Computed values

Calculations on interstitial In diffusion in HZO (Pc, #7) (an ordered alloy, path: the lowest for long-range travel along one line, charge +1) with DFT-PBEsol (remark: a rival form or path lies close; not checked against measurements) yield a migration volume (positive if pressure raises the barrier) of 4.9 Å³, a slope of the migration barrier with tensile biaxial strain in the (001) plane of -190 meV/% and a slope of the migration barrier with tensile strain under uniaxial stress along [100] of -150 meV/%.
Calculations on interstitial S diffusion in IGZO (P2/m, #10) (with its cations ordered, path: the lowest for long-range travel along one line, charge +2) with DFT-r2SCAN (remark: a rival form or path lies close; not checked against measurements) yield a migration volume (positive if pressure raises the barrier) of 2.7 Å³, a slope of the migration barrier with tensile biaxial strain in the (001) plane of 96 meV/% and a slope of the migration barrier with tensile strain under uniaxial stress along [100] of 42 meV/%.